Calculated properties

Formula; Symmetry; Case; Theory; Remark; Result
thermal ALD of Ru on Ru(0001) from Ru(EtCp)(dmpd), then CH3CH2OH; -; doses: 10 Pa for 2 s then 100 Pa for 10 s, with 5 s purges, dmpd: 2,4-dimethylpentadienyl; a mean-field microkinetic model on RPBE//rev-vdW-DF2 (worse than guessing on published processes); "this model missed its lab check; the model has no sink for the precursor's carbon, so any that stays limits growth; no growth of Ru; that may be false, as this functional puts deposition too far uphill"; "net per-cycle Ru growth at 100 °C 0.00 atoms/nm²; net per-cycle Ru growth at 200 °C 0.00 atoms/nm²; net per-cycle Ru growth at 300 °C 0.00 atoms/nm²; net per-cycle Ru growth at 400 °C 0.00 atoms/nm²"
c-Si; -; F_i-Te_Si pair, charge +1, atom: F with 1 Si at 1.71 Å, part of the defect; HSE06 ΔSCF on r2SCAN geometries; "such values missed their lab check, which had only other elements; one k-point can split like atoms by about 0.3 eV"; F 1s core-level shift with respect to the fluorine interstitial in the +1 charge state -2.86 eV
transition state in the aqueous cleavage of the Nb-O bond of NbO(OH)2-ONbO(OH)2 (a cluster model of Nb2O5) by water; -; "3 further explicit waters, in pure water, hydrolysis; at this point: Nb-O breaks"; B3LYP-D4/C-PCM; -; "d(Nb–O) for the bond to the leaving group 2.961 Å; absolute value of the imaginary frequency 59 1/cm"
adsorbate-free W(110); -; "C atom (in C8H13Pt; bonded to H, 2 C and Pt) of reacted Pt(MeCp)Me3 (split into C8H13Pt (on W) and CH3 (on W)), surface coverage 0.88 nm⁻²"; r2SCAN on r2SCAN+rVV10 geometries; other products may be lower; "C Bader charge (ground state) -0.06 e; C Bader charge (core-hole state, incl. hole charge) -1.23 e; extra electrons in the adsorbate's Bader volumes with the core hole relative to the ground state (overestimate of charge transfer) 0.87"
wet-etch step in which aqueous H3O⁺ cleaves the Si-Si bond of the Si cluster model Si(SiH3)(OH)2-SiH3 by acid hydrolysis; -; 3 additional explicit water molecules, 1 M etchant, direct pathway without adduct formation; PBE0-D3(BJ)/SMD//B3LYP-D4; "this method missed its lab check; probably too high, as the hydronium must stay beside the bond"; "effective activation Gibbs energy at 25 °C (maximum rise above the lowest preceding minimum, reactants included) 135.3 kJ mol⁻¹; log10 k (Eyring, per bond, k in s⁻¹, 25 °C, 1 M etchant) -10.9"
gas-phase reaction WF6 + cyclo[NHSiH2NHSiH2] → W(cyclo[NSiH2NHSiH2])F5 + HF; -; "second reactant: a molecular model of a silazane ring of two Si; surface modeled: silicon nitride"; r2SCAN-D4//ωB97X-D3(BJ); "not checked against measurements; a structure keeps a stray imaginary mode"; heat of reaction ΔH at 298 K 27.4 kJ mol⁻¹
reaction Mo(CH2CHCH2)Cp(CO)2* → Mo(CH2CHCH)Cp(CO)2* + H* on Mo(110) precovered with 1.7 (Cp) per nm²; -; simulation cell of 1.75 nm² in the surface plane; harmonic transition-state theory on r2SCAN+rVV10//rev-vdW-DF2; "the same calculation in rev-vdW-DF2 missed its lab check on clean surfaces' barriers; an adsorbed state may be short-lived; no saddle, as the path falls straight to the products; may be too fast, as any rise to the separated fragments isn't counted"; "log10 of the forward rate constant in s⁻¹ at 200 °C 12.0; log10 of the forward rate constant in s⁻¹ at 300 °C 12.2; log10 of the forward rate constant in s⁻¹ at 400 °C 12.4"
gas-phase ion-pair production with cation rearrangement (e⁻ + SnCl3(O2CH) → SnCl3⁻ + O2CH⁺ + e⁻); -; -; PBE0-D3(BJ)//ωB97X-D3(BJ); not checked against measurements; 0 K thermochemical limit for the reaction 7.04 eV
single gas-phase pair of neutral Y and Pt atoms; -; pair energy minus the sum of the isolated-atom energies, lowest state found; scalar-relativistic MP2; not checked against measurements; "pair potential V(r) at r = 0.35 Å 10279.5 eV; pair potential V(r) at r = 0.4 Å 7077.1 eV; pair potential V(r) at r = 0.8 Å 652.0 eV; pair potential V(r) at r = 0.9 Å 391.9 eV; pair potential V(r) at r = 1 Å 237.5 eV"
the Σ3 (55-4)/(-1-18)[1-10] asymmetric tilt grain boundary in fcc Al; -; -; r2SCAN + Landauer transport; this method missed its lab check; "specific resistance (resistance × area) 0.236 fΩ m²; electron reflection coefficient R (mean), (55-4) side incidence 23.5 %; electron reflection coefficient R (mean), (-1-18) side incidence 26.9 %; Landauer conductance per unit area 1.067 ×10¹⁵ S/m²"
clean m-HfO2(-111); -; "Hf atom (in Cl3Hf; bonded to 3 Cl, and to 2 O of the surface) of the adsorbed product of the step HfCl4 → HfCl3* + Cl*, surface coverage 0.76 nm⁻²"; PBEsol ΔSCF on r2SCAN+rVV10 geometries; "not checked against measurements; the product may have lower forms; less sure for a transition metal in a compound"; Hf 4f7/2 BE shift from Hf with 4 bonded Cl neighbors in HfCl4 vapor -2.04 eV
beta-N4Si3; -; Al_i, charge state +3, free-carrier scattering neglected, defect concentration 1 × 10²⁰ cm⁻³, directionally averaged; PBEsol (partly with r2SCAN force constants) + T-matrix and Boltzmann transport; "the same calculation in r2SCAN missed its lab check on dopants that give free carriers; the defect's scattering is probably a little low; this method makes the pure crystal's conductivity far too high"; 1/κ_defective − 1/κ_pristine at 300 K 4.5 m K/kW
ruthenium interstitial in amorphous GeSe2; -; energetically preferred site of each cell, arithmetic mean over cells; r2SCAN+rVV10 on r2SCAN geometries; "not checked against measurements; a learned potential made the glass; the guest binds to a flaw of the glass in some cells; an electronic state is unsure"; "(0/+1) donor level above the valence band 0.22 eV; (−1/0) acceptor level above the valence band 0.97 eV"
adsorbate-free Co(0001); -; "O atom (bonded to H and C; donating an H bond to O) of intact adsorbed acetylacetone (enol), surface coverage 1.19 nm⁻²"; RPBE ΔSCF on r2SCAN+rVV10 geometries; not checked against measurements; core-level O 1s binding-energy shift (relative to O bonded to H and C in gaseous Hacac, after adding the adsorbate-free surface's work function) -1.53 eV
free-standing ZrO2 slab (parent phase: non-polar orthorhombic Pbcn, orientation: (101), cation layers: 12); -; Miller indices referred to a 5.0 × 5.6 × 5.2 Å cell, clean surface; r2SCAN on r2SCAN+rVV10 geometries; not checked against measurements; bulk energy of the parent phase with respect to monoclinic P21/c bulk 125.9 meV per cation
(100) 180° domain wall in orthorhombic Pca21 Hf0.5Zr0.5O2; -; with the tetragonal pattern reversed and the polar layers shifted by half a cell, cations ordered in planes that alternate along c; DFT-r2SCAN; "not checked against measurements; the cell's two walls differ"; "domain wall formation energy per unit area 818.1 mJ/m²; rigid-wall hopping barrier for one step, O staying in its cation tetrahedron 290.0 mJ/m²"
Al(C2H5)I2_ads → Al(C2H5)I_ads + I_ads on aluminum-terminated theta-phase CuAl2(001); -; -; rev-vdW-DF2; this method puts whole depositions too far uphill; reaction energy E_rxn, non-interacting separate adsorbates 0.07 eV
V_O defect in the interface region of a-SiO2 on a-InGaZnO4, interface model 2; -; 3.4 Å into the amorphous InGaZnO4 from interface 2, total charge 0, reaction: the O vacancy + H2 → 2 H on its cations; HISS + transition-state theory with a kT/h prefactor; "one path at one site in one model; not checked against measurements"; "log10 of the zero-point-energy-corrected forward reaction frequency in Hz (s⁻¹) at 125 °C 7.6; log10 of the zero-point-energy-corrected forward reaction frequency in Hz (s⁻¹) at 400 °C 10.0; log10 k_−1 (k_−1 in s⁻¹, reverse step, ZPE-corrected) at 125 °C 2.1; log10 k_−1 (k_−1 in s⁻¹, reverse step, ZPE-corrected) at 400 °C 6.7"
CH3N(CH3)CHCH(CH3)O_ads → CH3N(CH2)CHCH(CH3)O_ads + H_ads on silicon-terminated NiSi2(111); -; -; optB88-vdW//rev-vdW-DF2; not checked against measurements; reaction energy E_rxn, non-interacting separate adsorbates -0.24 eV
pristine TiN(100); -; inhibitor layer of butyltrihydroxysilane (bound by Si(nBu)(OH)3 → SiC4H11O3* + ½ H2), lateral cell area: 1.78 nm²; RPBE//r2SCAN+rVV10; "r2SCAN+rVV10 missed its lab check on layers' densities and losses; its electronic state is in doubt"; "differential reaction energy per molecule between coverages of 3.9 and 4.5 nm⁻² -1.43 eV; differential reaction energy per molecule between coverages of 4.5 and 5 nm⁻² 0.94 eV; differential reaction energy per molecule between coverages of 5 and 5.6 nm⁻² 0.91 eV"
Cd on B's site in free-standing monolayer h-BN; -; -; dielectric-dependent range-separated hybrid r2SCAN; -; "lowest-energy charge state for a mid-gap Fermi level -1 e; most positive stable charge state 1 e; q_min (stable charge states) -1 e"
amorphous InGaZnO4 (cooled at 270 K/ps); -; "O atom (bonded to 2 Ga and 1 Zn; to 1 In, 2 Ga and 1 Zn without the defect; 2.97 Å from the defect) at interstitial H (charge +1; as a hydroxyl; nearest metals Zn at 2.3 Å, In at 2.6 Å, Ga at 2.6 Å, Zn at 2.7 Å and In at 3.0 Å)"; HSE06 on r2SCAN geometries; "such values missed their lab check; a learned potential made the glass"; C_Q (e²qQ/h) of ¹⁷O 3.64 MHz
zinc-blende BP; F-43m; Ge on P's site, charge -1; DFT-r2SCAN; -; on-site IFC of Ge (isotropic) 20.9 eV/Å²
wurtzite AlN containing 16.7 at.% yttrium relative to total cations; -; film orientation (0001), -3% biaxial strain, Al40Y8N48 simulation cell, one quasi-random structure; r2SCAN+rVV10; -; "mean basal-plane Born effective charge of Al (⊥ c) 2.56 e; average Born effective charge of Al along the c axis 2.68 e; mean basal-plane Born effective charge of Y (⊥ c) 3.30 e; average Born effective charge of Y along the c axis 3.39 e; mean basal-plane Born effective charge of N (⊥ c) -2.68 e; average Born effective charge of N along the c axis -2.80 e"
hydroxylated wurtzite ZnO(0001), with 5.6 bridging OH per nm²; -; O atom (bonded to Mo, and to Zn of the surface) of intact adsorbed MoO2Cl2, coverage 0.92 per nm²; r2SCAN on r2SCAN+rVV10 geometries; "the slab has an unscreened polarization field; partly dissociated, with a bond stretched by over 18%; a bond of the surface opens"; "O Bader charge (ground state) -0.97 e; O Bader charge (core-hole state, incl. hole charge) -0.65 e; extra electrons in the adsorbate's Bader volumes with the core hole relative to the ground state (overestimate of charge transfer) 0.34"
a-SiO2 slab with 4.1 surface OH per nm²; -; "reaction O-H* + Hf(NEtMe)4 → O-Hf(NEtMe)3* + HNEtMe (Hf(NEtMe)4 = tetrakis(ethylmethylamido)hafnium) at a full inhibitor layer of bis(dimethylamino)dimethylsilane (bound by SiMe2(NMe2)2 + H* → SiC4H12N* + C2H7N; 2.1 per nm²), lateral cell area: 1.45 nm²"; ωB97M-V//r2SCAN+rVV10; "not checked against measurements; one patch of a glass that a learned potential made; the slab has a lower form"; "reaction energy from the separated reactants to the adsorbed products -1.36 eV; reaction energy from the separated reactants to the separated products -1.05 eV"
a free-standing (112) film of 6 cation layers cut from anatase (I41/amd) TiO2; -; with 1 H2O taken up on each face per 29 Å² cell; one-shot HSE06 on r2SCAN+rVV10 orbitals and geometries; "not checked against measurements; sensitive to the arrangement of H; one-shot gaps come out too wide in this compound; the k-mesh can miss a band edge"; EA (bulk band edge, mean of both faces) 3.98 eV
amorphous In-Ga-Zn oxide (In:Ga:Zn = 1:3:6); -; "Zn atom (neighbours O at 1.85, 1.89 and 1.95 Å; nearest metal Zn at 2.57 Å; 2.62 Å from the defect) at an O vacancy (charge +2; the missing O was bonded to 1 Ga and 3 Zn; nearest metals Zn at 2.1 Å, Ga at 2.3 Å, Zn at 2.5 Å, Zn at 2.6 Å and Zn at 3.1 Å)"; LAK ΔSCF on r2SCAN geometries; "not checked against measurements; a learned potential made the glass; includes a lasting rearrangement of the glass; without the cell's charged background, about 0.2 eV higher per unit of positive charge"; Zn 2p BE shift vs. mean Zn BE of the defect-free film 0.54 eV
gas-phase reaction SiH3N(C(CH3)(NCH3))(CH3) → SiHN(C(CH3)(NCH3))(CH3) + H2; -; -; transition-state theory on PBE0-D3(BJ) with Lindemann falloff; the same calculation in ωB97M-V missed its lab check on main-group rates; log₁₀ of the unimolecular rate constant k_uni (s⁻¹) at 300 °C in 100 Pa of N2 -6.5
gaseous C(OH); -; name: hydroxocarbon; ωB97X-D3(BJ); -; C–O distance 1.273 Å
the reaction Ir(CH2CHCH2)(CO)* → Ir(CH2CHCH2)* + CO* on Ir(211); -; -; RPBE//rev-vdW-DF2; -; activation energy from the adsorbed reactant 0.60 eV
a 5-atom Rh cluster on Cu(100); -; lowest form found, unreacted with the surface; DFT-PBEsol; "the same calculation in r2SCAN+rVV10 missed its lab check; a larger cell may hold a lower, longer shape"; detachment energy of one atom to an isolated adatom 0.78 eV